{"compound": "RbCs3I4", "space_group": "No. 221", "method": "PBEsol0", "remark": "doubtful: it includes the strain energy of another functional's geometry", "energy of mixing from RbI and CsI in the Fm-3m structure [meV/atom]": 6.379}
{"compound": "RbCsI2", "space_group": "No. 123", "method": "PBEsol0", "remark": "doubtful: it includes the strain energy of another functional's geometry", "energy of mixing from RbI and CsI in the Fm-3m structure [meV/atom]": 9.216}